Computed values

Ir4 cluster on Pt(111), lowest form found, unreacted with the surface by PBEsol (remark: the same calculation in r2SCAN+rVV10 missed its lab check) => binding energy per atom relative to isolated adatoms (positive = bound) 1.07 eV, ΔE for detaching one adatom to infinite separation on the surface 1.56 eV, E_f/atom, referenced to the bulk metal 1.73 eV, cohesive energy per atom of the adsorbed cluster, including its bonding to the surface, vs. free atoms (positive = bound) 6.65 eV, energy to split into supported clusters of 2 and 2 atoms 1.85 eV
Zn4 cluster on Ru(0001), lowest form found, unreacted with the surface by r2SCAN+rVV10 (remark: this method missed its lab check; a larger cell may hold a lower, longer shape; the program warned about an electronic state) => binding energy per atom relative to isolated adatoms (positive = bound) 0.07 eV, ΔE for detaching one adatom to infinite separation on the surface 0.10 eV